a 3-atom Pd cluster on bare cubic TaN(100), distorted, lowest form found, unreacted with the surface
functional: RPBE
remark: the same calculation in r2SCAN+rVV10 missed its lab check; this method wrongly makes the bulk metal magnetic; a soft, vacancy-free slab, unlike the real crystal
per-atom energy with the bulk metal as zero: 0.45 eV

Nb_3/H:Si(100)-(2×1), each dimer atom singly H-capped, best structure found, including reacted configurations
functional: r2SCAN+rVV10
remark: this method missed its lab check; an atom lies within the surface; it reacts with the surface, and a lower structure may well be missing
per-atom energy with the bulk metal as zero: 1.47 eV
E<sub>bind</sub> per atom, free-atom reference (positive = stable): 5.29 eV

supported 2-atom Pd cluster on adsorbate-free C54-TiSi<sub>2</sub>(001), best structure found, including reacted configurations
functional: RPBE
remark: the same calculation in r2SCAN+rVV10 missed its lab check; may include a change of the surface itself; it reacts with the surface, and a lower structure may well be missing; this method wrongly makes the bulk metal magnetic; the thin slab distorts; the surface is metastable, as it has a lower form
per-atom energy with the bulk metal as zero: -0.82 eV

Mo_4/m-ZrO<sub>2</sub>(-111) (clean surface), most favorable adsorption geometry found, cluster unreacted with the surface
functional: rev-vdW-DF2
remark: the same calculation in r2SCAN+rVV10 missed its lab check
per-atom energy with the bulk metal as zero: 2.44 eV
E<sub>bind</sub> per atom, free-atom reference (positive = stable): 4.32 eV
energy to split into supported clusters of 2 and 2 atoms: 2.84 eV

2-atom Re nanocluster on a bare rutile TiO<sub>2</sub>(110) support, most favorable adsorption geometry found, cluster unreacted with the surface
functional: r2SCAN+rVV10
remark: this method missed its lab check; depends on the slab's thickness
per-atom energy with the bulk metal as zero: 3.64 eV
E<sub>bind</sub> per atom, free-atom reference (positive = stable): 4.32 eV

Ag_n cluster (n = 6) on silylated α-cristobalite SiO<sub>2</sub>(101) (OSiMe3 coverage 2.4 nm⁻², OH coverage 2.4 nm⁻²), most favorable adsorption geometry found, cluster unreacted with the surface
functional: GGA-PBEsol
remark: the same calculation in r2SCAN+rVV10 missed its lab check; may include a change of the surface itself; an atom lies within the surface; a lower flat form between the capping groups may have been missed; a cluster changed between flat and heaped in this method; the flat form isn't level
per-atom energy with the bulk metal as zero: 1.35 eV
E<sub>bind</sub> per atom, free-atom reference (positive = stable): 1.73 eV
energy to split into supported clusters of 4 and 2 atoms: 1.76 eV
energy to split into supported clusters of 3 and 3 atoms: 2.67 eV